Computed values

With harmonic transition-state theory on rev-vdW-DF2, we obtain for the reaction CCHC* → CHC* + C* on Si-terminated HfSi(210) (axes b < c < a) (remark: this method missed its lab check on barriers) a log10(k_1/s⁻¹), forward step, T = 200 °C of -7.5, a log10(k_1/s⁻¹), forward step, T = 300 °C of -3.9 and a log10(k_1/s⁻¹), forward step, T = 400 °C of -1.3.